PET-OMAD-S (machine-learned potential) gives pyrochlore Bi$_2$Sn$_2$O$_7$ [Fd-3m, No. 227] (+1% biaxial strain in the (110) plane) an energy relative to the unstrained cell of 2.194 meV/atom and a mean in-plane stress, positive in tension of 2.560 GPa.
r2SCAN predicts that Cd$_2$Hg$_2$STe$_3$ [P3m1, No. 156] (-0.5% biaxial strain in the (0001) plane) has an energy relative to the unstrained cell of 0.377 meV/atom and a mean in-plane stress, positive in tension of -0.369 GPa.
PET-MAD-S 1.6 (machine-learned potential) gives Ir$_8$Te$_5$S$_7$ [P1, No. 1] (-2.4% biaxial strain in the (001) plane) an energy relative to the unstrained cell of 20.99 meV/atom and a mean in-plane stress, positive in tension of -7.712 GPa.
PBEsol gives lead tin selenide (Pb$_3$Sn$_2$Se$_5$) [I4/mmm, No. 139] (+1% biaxial strain in the (001) plane, other dimensions held) an energy relative to the unstrained cell of 2.413 meV/atom and a mean in-plane stress, positive in tension of 1.405 GPa.
MACE-MPA-0 (machine-learned potential) predicts that Au2GaSn2 [Cmc21] (-1.2% uniaxial strain along [010]) has an energy relative to the unstrained cell of 0.381 meV/atom and a uniaxial stress, positive in tension of -0.401 GPa.
r2SCAN gives cesium rubidium copper antimonide (Cs$_4$RbCuSb$_2$) [R-3m, No. 166] (+2% uniaxial strain along [1-100]) an energy relative to the unstrained cell of 0.239 meV/atom and a uniaxial stress, positive in tension of 0.095 GPa.
SevenNet-0 (machine-learned potential) predicts that Ir$_2$Sn$_2$SeS [Pc, No. 7] (+2.4% biaxial strain in the (010) plane) has an energy relative to the unstrained cell of 8.917 meV/atom and a mean in-plane stress, positive in tension of 2.915 GPa.
r2SCAN predicts that lanthanum silver tungsten oxide (LaAgW$_2$O$_8$) [I-4, No. 82] (+1.5% uniaxial strain along [110]) has an energy relative to the unstrained cell of 0.720 meV/atom and a uniaxial stress, positive in tension of 1.226 GPa.
PBEsol predicts that Mg4Zn4S7Se [P3m1] (+3% biaxial strain in the (10-10) plane, other dimensions held) has an energy relative to the unstrained cell of 16.30 meV/atom and a mean in-plane stress, positive in tension of 3.991 GPa.
r2SCAN predicts that indium gallium antimonide (In$_3$GaSb$_4$) [I-42m, No. 121] (+2% uniaxial strain along [110]) has an energy relative to the unstrained cell of 2.494 meV/atom and a uniaxial stress, positive in tension of 1.206 GPa.
PBEsol gives In2Ga5P6Sb [R3m] (+2.25% biaxial strain in the (0001) plane, other dimensions held) an energy relative to the unstrained cell of 11.08 meV/atom and a mean in-plane stress, positive in tension of 3.463 GPa.
PBEsol predicts that strontium molybdenum oxide (Sr$_3$MoO$_6$) [P2$_1$/c, No. 14] (-1% biaxial strain in the (100) plane) has an energy relative to the unstrained cell of 1.402 meV/atom and a mean in-plane stress, positive in tension of -1.371 GPa.
MACE-MPA-0 (machine-learned potential) predicts that Mn$_4$NiC$_2$As [P-6m2, No. 187] (-0.8% biaxial strain in the (11-20) plane) has an energy relative to the unstrained cell of 0.729 meV/atom and a mean in-plane stress, positive in tension of -1.407 GPa.
GFN1-xTB (tight binding) predicts that Bi$_3$SbSeTe$_5$ [Pm, No. 6] (+1% biaxial strain in the (001) plane, other dimensions held) has an energy relative to the unstrained cell of 1.802 meV/atom and a mean in-plane stress, positive in tension of 0.953 GPa.
r2SCAN gives AgCuInGaSe$_4$ [I-4, No. 82] (+3% biaxial strain in the (100) plane, other dimensions held) an energy relative to the unstrained cell of 16.12 meV/atom and a mean in-plane stress, positive in tension of 3.332 GPa.
PBEsol gives the Ca-Sc-Au compound Ca$_3$ScAu$_4$ [P4/mmm, No. 123] (-1.5% biaxial strain in the (001) plane) (remark: doubtful) an energy relative to the unstrained cell of 2.717 meV/atom.
PBEsol gives tungsten sulfide (WS$_3$) [Pm-3m, No. 221] (+1% uniaxial strain along [111]) (remark: doubtful: the k-mesh, or the interpolation on it, may be too coarse) an energy relative to the unstrained cell of 0.521 meV/atom and a uniaxial stress, positive in tension of 0.689 GPa.
PET-MAD-S 1.6 (machine-learned potential) predicts that SrCaY4O8 (strontium calcium yttrium oxide) [F-43m, cubic] (-0.8% biaxial strain in the (001) plane) has an energy relative to the unstrained cell of 0.924 meV/atom and a mean in-plane stress, positive in tension of -1.113 GPa.
r2SCAN gives uranium osmium carbide (U$_2$OsC$_2$) [I4/mmm, No. 139] (+3.6% biaxial strain in the (001) plane, other dimensions held) (remark: doubtful) an energy relative to the unstrained cell of 48.14 meV/atom and a mean in-plane stress, positive in tension of 12.47 GPa.
r2SCAN gives GaAl$_2$PAs$_2$ [Imm2, No. 44] (-3% biaxial strain in the (100) plane) an energy relative to the unstrained cell of 22.25 meV/atom and a mean in-plane stress, positive in tension of -5.478 GPa.
HSE06 predicts that the Pt-Ag-Au-Ga compound Pt$_2$AgAuGa$_4$ [Pm, No. 6] (+2% biaxial strain in the (010) plane, other dimensions held) (remark: doubtful) has an energy relative to the unstrained cell of 10.51 meV/atom.
r2SCAN gives In$_4$AlN$_4$As [R3m, No. 160] (-1.2% uniaxial strain along [0001]) (remark: doubtful) an energy relative to the unstrained cell of 1.650 meV/atom.
SevenNet-l3i5 (machine-learned potential) predicts that KU2Te6 [Immm] (+0.75% uniaxial strain along [001]) has an energy relative to the unstrained cell of 0.138 meV/atom and a uniaxial stress, positive in tension of 0.164 GPa.
LDA predicts that Ga$_6$P$_2$AsSb$_3$ [P3m1, No. 156] (-1% biaxial strain in the (0001) plane) has an energy relative to the unstrained cell of 2.447 meV/atom and a mean in-plane stress, positive in tension of -1.558 GPa.